DFT results

formula; symmetry; method; result
Zr2NiAl3; R-3m; DFT (PBEsol); "theoretical density 5.48 g/cm^3; energy relative to competing phases 18 meV per atom; DOS at the Fermi level 1.02 per eV per atom"
AgGa3As2Se2; P-4m2; HSE06 hybrid DFT; calculated minimum direct band gap 0.94 eV
La2CuAu2; C2/m; r2SCAN meta-GGA; mean atomic volume 24.7 Å³/atom
PdSbO4; Cmmm; r2SCAN+rVV10; E_form -1.08 eV/atom
(1 1 0)-oriented Mn3Pd5 surface; Cmmm; r2SCAN meta-GGA; work function 4.18 eV
Zn4Si2O7(OH)2; Cm; r2SCAN meta-GGA; E_form -2.03 eV/atom
NaLa2TaO6; P21/c; r2SCAN meta-GGA; magnetic moment per atom 0.00 μB per atom
Ba2O(SeO4); C2/m; a fit to the RPA's screening (on r2SCAN's bands); screening parameter μ 1.32 Å⁻¹